1. Cu3FeS4 in I-42m, #121: r2SCAN meta-GGA formation energy -0.41 eV/atom
2. AlGeP in P3m1, #156: HSE06 hybrid DFT formation energy -0.43 eV/atom